Computed values

monoclinic Br4I2Rb2Ti(110) (No. 12) (12.4 Å film) was studied in SCAN+rVV10 (remark: doubtful: it includes the strain energy of another functional's geometry), where its surface energy per unit area equals 0.13 J/m^2.